Computed values

Task: estimate the GGA-PBEsol result for tetragonal (P42/nmc) ZrO2 with Al on 12.5% of the cation sites and compensating vacancies on 3.12% of the O sites, with the dopants filling adjacent cation planes in turn, normal to the polar phase's b axis (stress-free, Zr28Al4O62 cell) (remark: the same calculation in r2SCAN+rVV10 missed its lab check; the polar phase is strongly distorted).
Answer: E − E_Pca2_1 -29.6 meV per formula unit

Task: estimate the r2SCAN meta-GGA result for antipolar orthorhombic (Pbca) HfO2 with N on 3.12% of the anion sites and H on 3.12% of the anion sites (relaxed lattice, Hf32O60N2H2 simulation cell) (remark: not checked against measurements).
Answer: E − E_Pca2_1 -16.1 meV per formula unit

Q: What does r2SCAN meta-GGA give for tetragonal (P42/nmc) Hf0.5Zr0.5O2 with Eu on 12.5% of the cation sites and compensating vacancies on 3.12% of the O sites (stress-free, one quasi-random Hf14Zr14Eu4O62 cell) (remark: the same calculation in r2SCAN+rVV10 missed its lab check; the tetragonal cell is distorted, and is tetragonal only on average; nearer to cubic than to tetragonal)?
A: The E − E_Pca2_1 is -19.2 meV per formula unit.

Q: What does HSE06 on r2SCAN+rVV10 geometries give for HfO2 + 18.8 at.% Eu (cation basis), orthorhombic Pbca, antipolar, with 4.69% of O sites empty to balance the dopant charge (no applied stress, one SQS realization with cell contents Hf26Eu6O61) (remark: not checked against measurements; the polar phase is strongly distorted; a more distorted form of the stress-free polar phase is lower; a more distorted form of the stress-free antipolar phase is lower)?
A: The E − E_Pca2_1 is -21.6 meV per formula unit.

Q: What does HSE06 on r2SCAN+rVV10 geometries give for 12.5 cat% La-doped t-HfO2 (P42/nmc) with charge-compensating vacancies on 3.12% of the oxygen sites and dopants filling, one after another, neighboring cation layers normal to the polar-phase b axis (relaxed lattice, Hf28La4O62 simulation cell) (remark: the same calculation in r2SCAN+rVV10 missed its lab check; the tetragonal cell is distorted, and is tetragonal only on average)?
A: The E − E_Pca2_1 is -9.1 meV per formula unit.

Q: What does GGA-PBEsol give for tetragonal (P42/nmc) ZrO2 with Y on 12.5% of the cation sites, Ge on 6.25% of the cation sites and compensating vacancies on 3.12% of the O sites (stress-free, one quasi-random Zr26Y4Ge2O62 cell) (remark: the same calculation in r2SCAN+rVV10 missed its lab check; the polar phase is strongly distorted)?
A: The E − E_Pca2_1 is -48.7 meV per formula unit.

Task: estimate the r2SCAN+rVV10 result for antipolar orthorhombic (Pbca) ZrO2 with Sr on 3.12% of cation sites, compensating vacancies on 1.56% and uncompensated vacancies on 3.12% of O sites (no applied stress, one SQS realization with cell contents Zr31SrO61) (remark: not checked against measurements).
Answer: E − E_Pca2_1 -12.4 meV per formula unit

Q: What does HSE06 on r2SCAN+rVV10 geometries give for (Mg, Mo) co-doped monoclinic ZrO2 (P21/c) with 6.25% Mg and 6.25% Mo on the cation sites (no applied stress, one SQS realization with cell contents Zr28Mg2Mo2O64) (remark: not checked against measurements)?
A: The E − E_Pca2_1 is -50.9 meV per formula unit.

Q: What does r2SCAN+rVV10 give for antipolar orthorhombic (Pbca) HfO2 with Ba on 6.25% of the cation sites and Ta on 12.5% of the cation sites (stress-free, one quasi-random Hf26Ta4Ba2O64 cell) (remark: not checked against measurements)?
A: The E − E_Pca2_1 is -20.0 meV per formula unit.

Q: What does GGA-PBEsol give for tetragonal P42/nmc ZrO2 with Sr and Nb substituting 3.12% and 6.25% of the cations, respectively (no applied stress, one SQS realization with cell contents Zr29Nb2SrO64) (remark: the same calculation in r2SCAN+rVV10 missed its lab check)?
A: The E − E_Pca2_1 is 5.3 meV per formula unit.

Q: What does GGA-PBEsol give for cation-anion co-doped m-ZrO2 (P21/c), Al on 3.12% of cation sites, Cl on 1.56% of anion sites (no applied stress, one SQS realization with cell contents Zr31AlO63Cl) (remark: not checked against measurements)?
A: The E − E_Pca2_1 is -49.7 meV per formula unit.

Task: estimate the DFT-LDA result for non-polar orthorhombic (Pbcn) HfO2 with Mg on 3.12% of the cation sites and Nb on 6.25% of the cation sites (stress-free, one quasi-random Hf29Nb2MgO64 cell) (remark: not checked against measurements).
Answer: E − E_Pca2_1 111.9 meV per formula unit

Q: What does GGA-PBEsol give for tetragonal P42/nmc HfO2 with Ba and W substituting 6.25% and 6.25% of the cations, respectively (no applied stress, one SQS realization with cell contents Hf28Ba2W2O64) (remark: the same calculation in r2SCAN+rVV10 missed its lab check; the tetragonal cell is distorted, and is tetragonal only on average)?
A: The E − E_Pca2_1 is -5.3 meV per formula unit.

Task: estimate the HSE06 on r2SCAN+rVV10 geometries result for monoclinic (P21/c) Hf0.5Zr0.5O2 with K on 6.25% of the cation sites and compensating vacancies on 4.69% of the O sites (stress-free, one quasi-random Hf15Zr15K2O61 cell) (remark: not checked against measurements; a more distorted form of the stress-free polar phase is lower).
Answer: E − E_Pca2_1 -52.9 meV per formula unit